First-principles data

Formula & Space group & System & Method & Remark & Result \\
\hline
polar orthorhombic HfO$_{2}$ & Pca2$_{1}$, #29 & tantalum substituting for hafnium complexed with zirconium substituting for hafnium, charge -1, spin 1, about C1 symmetry, nucleus: Hf with 7 O at 2.05 to 2.22 Å, 3.46 Å from the atom with the most spin & PBEsol on HSE06 geometries & the electron may be partly the host's own & Voronoi spin population of the atom 0.021 electrons \\
an In vacancy near the interface of HfO2 on In-terminated InAs(001) & - & 6.7 Å into the InAs from interface 2, the lower cation-terminated (001) face of InAs against HfO2, at a site bonded to 4 As & HSE06 hybrid DFT & one site in one model; the defect moves or rebonds away from this site & spin-only total magnetic moment of the supercell, charge state +3 0.00 μ_B; nearest As–As spacing across the vacancy for q = +3 2.49 angstrom \\